Computed values

A Ga atom (bonded to 5 O; 3.34 Å from the defect) at an O vacancy holding two H (charge +2; as one H on metal and a hydroxyl; the missing O was bonded to 3 Ga; nearest metals Ga at 1.9 Å, Ga at 2.3 Å, Ga at 2.5 Å, Ga at 2.7 Å and Ga at 2.9 Å) in non-crystalline Ga₂O₃ was studied in r2SCAN meta-GGA (remark: such values missed their lab check; a learned potential made the glass), where its ⁷¹Ga QCC (C_Q) equals 9.6 MHz and its EFG asymmetry parameter η equals 0.78.
A Ga atom (bonded to 4 O; to 5 O without the defect; 2.68 Å from the defect) at interstitial H (charge +1; as a hydroxyl; nearest metals Ga at 2.4 Å, Ga at 2.7 Å, Ga at 2.7 Å, Ga at 3.4 Å and In at 3.5 Å) in amorphous In-Ga-Zn oxide (In:Ga:Zn = 2:3:1) was studied in HSE06 on r2SCAN geometries (remark: such values missed their lab check; a learned potential made the glass), where its ⁷¹Ga QCC (C_Q) equals 24.0 MHz.
Within HSE06 on r2SCAN geometries, a Ga atom (bonded to 5 O; 2.81 Å from the defect) at an O vacancy (charge +2; the missing O was bonded to 1 In and 2 Ga; nearest metals Ga at 2.6 Å, In at 2.6 Å, Ga at 2.8 Å, Ga at 3.0 Å and Ga at 3.2 Å) in amorphous In-Ga-Zn-O (In:Ga:Zn = 1:4:1) (remark: such values missed their lab check; a learned potential made the glass) is found to have a ⁷¹Ga QCC (C_Q) of -17.4 MHz.
Within HSE06 on r2SCAN geometries, a Ga atom (bonded to 4 O; 3.27 Å from the defect) at interstitial H (charge -1; as H on metal; nearest metals Ga at 1.5 Å, Ga at 1.9 Å, Ga at 2.8 Å, In at 3.0 Å and Ga at 3.1 Å) in amorphous In-Ga oxide (In:Ga = 1:2) (remark: such values missed their lab check; a learned potential made the glass; usually not the lowest form at this charge; the sign means little, as η is near 1) is found to have a ⁷¹Ga QCC (C_Q) of -12.0 MHz.
A Ga atom (bonded to 4 O; 3.31 Å from the defect) at an O vacancy with one H 2.9 Å away (charge -1; as H on metal; the missing O was bonded to 3 Ga; the metals nearest to the vacant site are Ga at 1.6 Å, Ga at 1.6 Å, Ga at 2.1 Å, Ga at 3.4 Å and Ga at 3.4 Å) in amorphous Ga-Zn oxide (Ga:Zn = 5:1) was studied in r2SCAN meta-GGA (remark: such values missed their lab check; a learned potential made the glass; metals trap two of the electrons), where its ⁷¹Ga QCC (C_Q) equals 11.4 MHz and its EFG asymmetry parameter η equals 0.74.
A Ga atom (bonded to 4 O; 3.36 Å from the defect) at interstitial H (charge -1; as H on metal; nearest metals In at 1.7 Å, Ga at 2.7 Å, In at 2.8 Å, Ga at 2.8 Å and Ga at 3.4 Å) in In-Ga-O in the amorphous phase (In:Ga at. ratio 1:1) was studied in LAK on r2SCAN geometries (remark: such values missed their lab check; a learned potential made the glass; usually not the lowest form at this charge), where its ⁷¹Ga QCC (C_Q) equals -18.0 MHz.
Within r2SCAN meta-GGA, a Ga atom (bonded to 4 O; 3.17 Å from the defect) at interstitial H (charge -1; as H on metal; nearest metals Ga at 1.7 Å, Ga at 1.8 Å, Ga at 2.7 Å, Ga at 3.2 Å and Ga at 3.2 Å) in In-Ga-O in the amorphous phase (In:Ga at. ratio 1:5) (remark: such values missed their lab check; a learned potential made the glass; usually not the lowest form at this charge) is found to have a ⁷¹Ga QCC (C_Q) of -22.5 MHz and an EFG asymmetry parameter η of 0.16.
Within r2SCAN meta-GGA, a Ga atom (bonded to 4 O; to 5 O without the defect; 3.92 Å from the defect) at an O vacancy with one H 6.8 Å away (charge +1; as H on metal; the missing O was bonded to 2 In, 1 Ga and 1 Zn; the metals nearest to the vacant site are Zn at 1.9 Å, In at 1.9 Å, Ga at 2.3 Å, In at 2.5 Å and In at 3.4 Å) in amorphous In-Ga-Zn oxide (In:Ga:Zn = 3:2:1) (remark: such values missed their lab check; a learned potential made the glass; includes a lasting rearrangement of the glass) is found to have a ⁷¹Ga QCC (C_Q) of -10.4 MHz and an EFG asymmetry parameter η of 0.76.